First-principles data

r2SCAN run on Fe2Pd8Au (space group C2/m) finished: density of states at the Fermi energy = 0.62 per eV per atom
r²SCAN+U run on Mo1 Nb1 O6 Sr2 (space group Fm-3m) finished: electric field gradient Vzz at O = 1.76 ×10²¹ V/m², (Vxx − Vyy)/Vzz at the O site = 0.17, unsigned quadrupole coupling constant (QCC) of O = 1.09 MHz, highest pure quadrupole resonance frequency of oxygen = 0.326 MHz
HSE06 run on Cu1 Fe2 O14 P4 (space group P2_1/c) finished: theoretical energy gap = 3.86 eV
r²SCAN+U+rVV10 run on Br8 Cr1 In3 Tl3 (space group C2/m) finished: V/N = 36.6 Å^3/atom
r²SCAN+rVV10 run on Ag3 Au1 Te2 (space group P-1) finished: minimum Au–Te interatomic distance = 2.66 angstrom, minimum Ag–Te interatomic distance = 2.83 angstrom, Ag–Ag nearest-neighbor distance = 2.88 angstrom
r²SCAN+U run on Cl1 Cs1 Fe3 K2 O14 P4 (space group P-1) finished: stiffness coefficient c45 = -1.0 GPa, stiffness coefficient c46 = 2.2 GPa, stiffness coefficient c56 = 3.9 GPa
r2SCAN run on Eu1 Na1 S2 (space group R-3m) finished: number of 5d electrons per europium atom in filled states = 1.8, number of 4f electrons per europium atom in filled states = 6.4, mean energy of the filled europium 4f states measured from the Fermi level = -0.91 eV, number of 3p electrons per sulfur atom in filled states = 4.8, mean energy of the filled sulfur 3p states measured from the Fermi level = -1.59 eV
r2SCAN run on Ca2 Ni2 Zn1 (space group Immm) finished: imaginary part of the interband dielectric function at 3 eV = 9.0, imaginary part of the interband dielectric function at 5 eV = 3.0
r2SCAN run on In1 Pd1 Ti1 (space group Cmcm) finished: bulk modulus B0 = 125 GPa
r2SCAN run on Cu1 Ga1 O1 S1 (space group P2_1/c) finished: unsigned quadrupole coupling constant (QCC) of Ga = 30.8 MHz, highest pure quadrupole resonance frequency of gallium = 16.3 MHz, electric field gradient Vzz at O = -8.76 ×10²¹ V/m², (Vxx − Vyy)/Vzz at the O site = 0.25, unsigned quadrupole coupling constant (QCC) of O = 5.42 MHz, highest pure quadrupole resonance frequency of oxygen = 1.61 MHz
r2SCAN run on Ga2 Pd5 Sn1 (space group I4/mcm) finished: volume-specific absorption cross-section σ_abs/V of a small sphere in H₂O (400–700 nm) = 20 μm²/μm³, volume-specific absorption cross-section σ_abs/V of a small sphere in H₂O (700–1350 nm) = 7.1 μm²/μm³
r²SCAN+rVV10 run on Nb1 S2 Se2 Tl3 (space group Fmm2) finished: V/N = 29.1 Å^3/atom